Calculated properties

## TaRh5 (#65)
r2SCAN meta-GGA results
volume: 14.2 Å³/atom

## C4H20FO4P (#88)
r²SCAN+rVV10 results
volume: 7.6 Å³/atom

## Ta2Nb3W (#65)
r2SCAN meta-GGA results
volume: 17.6 Å³/atom

## CaSc2Rh3 (#123)
r2SCAN meta-GGA results
volume: 17.5 Å³/atom

## Rb2YInCl6 (#14)
r²SCAN+rVV10 results
volume: 32.0 Å³/atom

## Ca2LaCu2Al7 (#166)
r2SCAN meta-GGA results
volume: 19.4 Å³/atom

## Ag3NpI8 (#166)
r²SCAN+rVV10 results
volume: 35.5 Å³/atom

## La2Sc2As2O (#139)
r2SCAN meta-GGA results
volume: 21.2 Å³/atom

## Sr3Pt4Ga4 (#217)
r2SCAN meta-GGA results
volume: 21.9 Å³/atom

## RbPaV2O8 (P-3m1)
r2SCAN meta-GGA results
volume: 19.2 Å³/atom

## PaPt3 (#194)
r2SCAN meta-GGA results
volume: 18.0 Å³/atom

## YSc2GaN (P4/mmm)
r2SCAN meta-GGA results
volume: 18.2 Å³/atom

## ScAu7Zn5 (#44)
r2SCAN meta-GGA results
volume: 16.8 Å³/atom

## Ti6FeRu (#139)
r2SCAN meta-GGA results
volume: 15.4 Å³/atom

## Sc3CoPd2 (#123)
r2SCAN meta-GGA results
volume: 17.1 Å³/atom

## Pd(BF4)F (C2/c)
r²SCAN+rVV10 results
volume: 12.4 Å³/atom

## La2Pd5Zn3 (Ibam)
r2SCAN meta-GGA results
volume: 19.0 Å³/atom

## Ni2Pt3Au (#123)
r2SCAN meta-GGA results
volume: 14.2 Å³/atom

## FeRhSi (#129)
r2SCAN meta-GGA results
volume: 12.7 Å³/atom

## Zr5B2Te (#140)
r2SCAN meta-GGA results
volume: 18.0 Å³/atom

## LiSn3I8 (R-3m)
r²SCAN+rVV10 results
volume: 37.7 Å³/atom

## La8Ag2In (#12)
r2SCAN meta-GGA results
volume: 32.7 Å³/atom

## Bi3Te2Se (#164)
r²SCAN+rVV10 results
volume: 33.2 Å³/atom

## Sr2Rh4SbAs3 (P-4m2)
r2SCAN meta-GGA results
volume: 19.6 Å³/atom